When a neutral tellurium vacancy defect (VTe) in Lu<sub>2</sub>Te<sub>3</sub> (R-3, no. 148) (30-atom cell, Te-rich) is calculated with HSE (remark: doubtful: it includes the strain energy of another functional's geometry), the defect formation energy is 4.15 eV. We ran HSE on a neutral selenium vacancy defect (VSe) (site 3 of 3) in Sn<sub>2</sub>GeSe<sub>3</sub> (P3m1, no. 156) (24-atom cell, from the pure elements) (remark: doubtful: it includes the strain energy of another functional's geometry) and found that its defect formation energy is 1.84 eV. We ran GGA-PBEsol on a neutral strontium vacancy defect (VSr) in SrGeN<sub>2</sub> (P2<sub>1</sub>/c, no. 14) (32-atom cell, from the pure elements) and found that its defect formation energy is 6.11 eV. We ran OFR2 on a neutral germanium antisite on the silicon site (GeSi) (site 2 of 2) in Ti<sub>5</sub>Pt<sub>5</sub>Ge<sub>2</sub>Si<sub>3</sub> (Imm2, no. 44) (30-atom cell, from the pure elements) (remark: doubtful: it includes the strain energy of another functional's geometry) and found that its defect formation energy is 0.20 eV. We ran r2SCAN+D3(BJ)-ATM on a neutral native oxygen interstitial (O<sub>i</sub>) in Mg<sub>4</sub>TiSiO<sub>8</sub> (C2/m, no. 12) (28-atom cell, from the pure elements) and found that its defect formation energy is 1.19 eV. When a neutral rubidium vacancy defect (VRb) in FrRb<sub>2</sub>TaTe<sub>4</sub> (I-42m, no. 121) (32-atom cell, from the pure elements) is calculated with HSE (remark: doubtful: it includes the strain energy of another functional's geometry), the defect formation energy is 3.08 eV. When a neutral silicon vacancy defect (VSi) (9-fold site) in HfMoSi<sub>4</sub> (P4/mmm, no. 123) (24-atom cell, from the pure elements) is calculated with HSE (remark: doubtful: it includes the strain energy of another functional's geometry), the defect formation energy is 2.16 eV. When a neutral lanthanum vacancy defect (VLa) in La<sub>3</sub>Y<sub>2</sub>Sn<sub>3</sub> (P6<sub>3</sub>/mcm, no. 193) (32-atom cell, from the pure elements) is calculated with HSE (remark: doubtful: it includes the strain energy of another functional's geometry), the defect formation energy is 3.06 eV. We ran PET-OMat-S (machine-learned potential) on a neutral native bismuth interstitial (Bi<sub>i</sub>) in Y<sub>4</sub>Bi<sub>3</sub> (I-43d, no. 220) (28-atom cell, Y-rich) and found that its defect formation energy is 4.23 eV. We ran MS-B86bl on a neutral Zr-on-Al antisite in ZrAgAl (P31m) (27-atom cell, from the pure elements) (remark: doubtful: it includes the strain energy of another functional's geometry) and found that its defect formation energy is 2.12 eV. When a neutral hafnium vacancy defect (VHf) (site 1 of 4) in Hf<sub>4</sub>ZrSSe<sub>9</sub> (P3m1, no. 156) (45-atom cell, from the pure elements) is calculated with MACE-MPA-0+D3(BJ) (machine-learned potential), the defect formation energy is 7.30 eV. We ran PET-OMAD-S (machine-learned potential) on a neutral aluminum vacancy defect (VAl) (site 3 of 3) in GaAl<sub>5</sub>As<sub>6</sub> (Pmm2, no. 25) (24-atom cell, from the pure elements) and found that its defect formation energy is 3.73 eV. We ran LAK on a neutral molybdenum antisite on the tungsten site (Mo<sub>W</sub>) in VWMoRu (F-43m, no. 216) (32-atom cell, from the pure elements) (remark: doubtful: it includes the strain energy of another functional's geometry) and found that its defect formation energy is 0.04 eV. When a neutral barium antisite on the cerium site (BaCe) in BaCe<sub>2</sub>ZnS<sub>5</sub> (I4/mcm, no. 140) (36-atom cell, from the pure elements) is calculated with GGA-PBEsol, the defect formation energy is 0.23 eV. We ran r2SCAN+rVV10 on a neutral selenium vacancy defect (VSe) (site 2 of 3) in ZnGa<sub>2</sub>SSe<sub>3</sub> (P1, no. 1) (35-atom cell, from the pure elements) and found that its defect formation energy is 2.84 eV. We ran HSE on a neutral zirconium vacancy defect (Va<sub>Zr</sub>) in ZrV<sub>3</sub>Mo<sub>2</sub>N<sub>6</sub> (P3m1, no. 156) (48-atom cell, from the pure elements) (remark: doubtful: it includes the strain energy of another functional's geometry) and found that its defect formation energy is 2.33 eV. We ran PET-MAD-S 1.6 (machine-learned potential) on a neutral F interstitial in Cd4Hg2S5Te (C222) (24-atom cell, from the pure elements) and found that its defect formation energy is -2.29 eV. We ran HSE on a neutral bismuth antisite on the tellurium site (BiTe) in La<sub>3</sub>Bi<sub>2</sub>Te (Immm, no. 71) (30-atom cell, from the pure elements) (remark: doubtful: it includes the strain energy of another functional's geometry) and found that its defect formation energy is 1.03 eV. We ran GGA-PBEsol on a neutral Sn interstitial in Sr2PdNi3Sn4 (P-4m2) (30-atom cell, from the pure elements) (remark: doubtful) and found that its defect formation energy is 1.57 eV. We ran PET-OMat-S (machine-learned potential) on a neutral tin vacancy defect (VSn) in Sr<sub>2</sub>Cu<sub>4</sub>SnGe<sub>3</sub> (P-4m2, no. 115) (40-atom cell, from the pure elements) and found that its defect formation energy is 1.26 eV. When a neutral antimony vacancy defect (VSb) in Cu<sub>3</sub>SbSe<sub>4</sub> (P-43m, no. 215) (32-atom cell, from the pure elements) is calculated with PET-OMat-S (machine-learned potential), the defect formation energy is 1.97 eV. When a neutral carbon interstitial (C<sub>i</sub>) in Hf<sub>6</sub>Al<sub>2</sub>N (Fm-3m, no. 225) (36-atom cell, from the pure elements) is calculated with HSE (remark: doubtful: it includes the strain energy of another functional's geometry), the defect formation energy is -0.81 eV. When a neutral native oxygen interstitial (O<sub>i</sub>) in cubic CeO<sub>2</sub> (48-atom cell, O-rich) is calculated with GGA-PBEsol, the defect formation energy is 1.56 eV. We ran LDA on a neutral silver vacancy defect (VAg) (14-fold site) in Sc<sub>4</sub>ZrAg<sub>3</sub> (P4/mmm, no. 123) (32-atom cell, from the pure elements) (remark: doubtful: it includes the strain energy of another functional's geometry) and found that its defect formation energy is 1.81 eV. When a neutral hydrogen interstitial (H<sub>i</sub>) in VMo<sub>2</sub>NbSe<sub>8</sub> (P-6m2, no. 187) (36-atom cell, from the pure elements) is calculated with PET-OMat-S (machine-learned potential) (remark: doubtful: it includes the strain energy of another functional's geometry), the defect formation energy is -0.08 eV. We ran HSE on a neutral ruthenium vacancy defect (VRu) (site 2 of 3) in Ru<sub>7</sub>IrSi<sub>8</sub> (Fmmm, no. 69) (32-atom cell, from the pure elements) (remark: doubtful: it includes the strain energy of another functional's geometry) and found that its defect formation energy is 2.23 eV. We ran SevenNet-0 (machine-learned potential) on a neutral gallium antisite on the indium site (GaIn) (site 1 of 3) in In<sub>3</sub>Ga<sub>4</sub>As<sub>7</sub> (P1, no. 1) (28-atom cell, from the pure elements) and found that its defect formation energy is -0.23 eV. We ran GGA-PBEsol on a neutral In-on-Ga antisite (site 1 of 2) in InGaSb2 (R3m) (32-atom cell, from the pure elements) and found that its defect formation energy is 0.07 eV. When a neutral titanium antisite on the copper site (TiCu) in TiRhCuSn (F-43m, no. 216) (32-atom cell, from the pure elements) is calculated with PET-OMat-S (machine-learned potential), the defect formation energy is -0.50 eV. When a neutral sulfur antisite on the tin site (SSn) in SnSTe (I4<sub>1</sub>md, no. 109) (24-atom cell, from the pure elements) is calculated with HSE (remark: doubtful: it includes the strain energy of another functional's geometry), the defect formation energy is 1.57 eV. We ran r2SCAN+SOC on a neutral N vacancy in Hf6NO (R-3) (32-atom cell, from the pure elements) (remark: doubtful: it includes the strain energy of another functional's geometry) and found that its defect formation energy is 3.98 eV. We ran r2SCAN+D3(BJ) on a neutral selenium vacancy defect (VSe) in Sb<sub>2</sub>S<sub>2</sub>Se (C2/m, no. 12) (30-atom cell, from the pure elements) (remark: doubtful: it includes the strain energy of another functional's geometry) and found that its defect formation energy is 1.64 eV.